Simulation summary

GaSbS (space group Pnma) by r2SCAN+rVV10 → energy of formation -0.49 eV/atom
KInSe (space group Pmn2<sub>1</sub>) by r2SCAN+rVV10 → energy of formation -0.84 eV/atom
PbHfCl<sub>6</sub> (space group C2) by r2SCAN+rVV10 → net moment 0.00 μB/atom
elpasolite Cs2NaYF6 (space group Fm-3m) by r²SCAN → net moment 0.00 μB/atom
Ba<sub>3</sub>MgCd<sub>5</sub>As<sub>6</sub> (space group P31m) by HSE06 with spin-orbit coupling where it matters, over all directions → mean electron mass 0.13 m_e
Al<sub>3</sub>BN<sub>4</sub> (space group Pmn2<sub>1</sub>), temperature: 300, grain: 20 by HSE → lattice thermal conductivity in its best direction at 300 K by the Boltzmann equation in HSE06 125.85 W/(m K), mean lattice thermal conductivity with one isotope of each element at 300 K by the Boltzmann equation in HSE06 118.07 W/(m K), share of the heat-carrying phonons' scattering that is by four-phonon collisions at 300 K by the Boltzmann equation in HSE06 1.0 %, free path beyond which half of the heat is carried at 300 K by the Boltzmann equation in HSE06 226.6 nm, lattice thermal conductivity along a at 300 K by the Boltzmann equation in HSE06 115.55 W/(m K), lattice thermal conductivity along b at 300 K by the Boltzmann equation in HSE06 109.92 W/(m K)
Sc<sub>4</sub>Se<sub>3</sub>S (space group Pm-3m) by r2SCAN+rVV10 → energy of formation -1.89 eV/atom
RbTeO<sub>3</sub> (space group I4mm) by HSE → computed least direct gap 2.58 eV
La5Mo2O12 (space group C2) by r2SCAN+U with independent particles and r2SCAN+U's gap → electronic permittivity by independent particles 4.81, absorption coefficient at 589 nm 0.77 per μm, limiting solar efficiency of a film 30 nm thick 1.7 %
TiRe<sub>4</sub>N<sub>3</sub> (space group P-6m2) by revTPSS → volume 10.9 Å³/atom
LiAl<sub>3</sub> (space group R-3m), spin-orbit: if heavy by anisotropic Eliashberg theory in r2SCAN → superconducting temperature by anisotropic Eliashberg theory in r2SCAN, with any correction for spin-orbit coupling 2.0 K
ScTiN<sub>2</sub> (space group R-3m) by r2SCAN+rVV10 → width of the clear window above the lowest plasmon 0.00 eV, width of the hyperbolic range of photon energy 0.00 eV, chroma C* 6, lightness L* 51, redness a* 6, yellowness b* 2
Tc<sub>3</sub>CO (space group P-3m1) by r²SCAN → net moment 0.00 μB/atom
Sc2Ti3O9 (space group Cc) by HSE → computed least direct gap 4.56 eV
LiPt<sub>3</sub>O<sub>6</sub> (space group Cmmm) by r²SCAN → energy of formation -0.87 eV/atom
NaHoTe<sub>2</sub> (space group R-3m), carriers: electrons by a model fitted to full electron-phonon transport (PBEsol, on bands fitted to HSE06's) → best power factor with electrons, as a mean over directions, by a model fitted to full matrix elements 14 μW/(cm K²)
Y2C3 (space group I-43d), (110) surface by r²SCAN → surface energy 1.10 J/m2
YbHg<sub>2</sub> (space group P6/mmm) by linear response in r2SCAN → electron-phonon coupling λ in r2SCAN 0.30
Li<sub>2</sub>BiSbSe<sub>2</sub>S<sub>2</sub> (space group R-3m) by optB88-vdW → energy of formation -0.76 eV/atom
Bi<sub>2</sub>O<sub>3</sub> (space group Pbca) by GGA-PBEsol → energy of formation -1.22 eV/atom; vs expt.: Bi2O3 (P21/c): formation enthalpy = -577 kJ/mol (298 K)
In<sub>2</sub>Ga<sub>2</sub>SnTe<sub>4</sub> (space group C2), temperature: 600, bands: hse06, carriers: electrons, doping: 19 by strained cells' stresses (r2SCAN+rVV10) → longitudinal modulus, as AMSET was given it 54 GPa
Ni<sub>3</sub>Zn<sub>3</sub>Ge<sub>4</sub> (space group Im-3m) by r²SCAN → density 7.55 g/cm³, energy above competing phases 72 meV/atom, cohesive energy 3.51 eV/atom, states at Fermi level 0.27 per eV per atom
Na2NiSnO4 (space group P2/m) by r2SCAN+U → bulk modulus 116 GPa
CdGe<sub>2</sub>Se (space group Pmn2<sub>1</sub>) by HSE → computed least direct gap 0.73 eV, density 5.40 g/cm³, energy above competing phases 121 meV/atom